Computed values

Q: What does DFT (r2SCAN) give for spinel magnesium indate [Fd-3m]?
A: The calculated density is 5.90 g/cm³, the energy relative to competing phases is 39 meV per atom and the atomisation energy per atom is 4.69 eV per atom.

Q: What does DFT (r2SCAN) give for GdAg24Al7F48 [P-1]?
A: The calculated density is 6.02 g/cm³, the energy relative to competing phases is 12 meV per atom and the atomisation energy per atom is 4.03 eV per atom.

Task: estimate the DFT (r2SCAN) result for antiperovskite Sc3InN [Pm-3m].
Answer: calculated density 4.95 g/cm³, energy relative to competing phases -113 meV per atom, atomisation energy per atom 5.13 eV per atom and DOS(EF) 0.47 per eV per atom

Q: What does r2SCAN+rVV10 give for AuRh2S4 [P-3m1]?
A: The calculated density is 6.84 g/cm³, the atomisation energy per atom is 4.40 eV per atom and the DOS(EF) is 0.567 per eV per atom.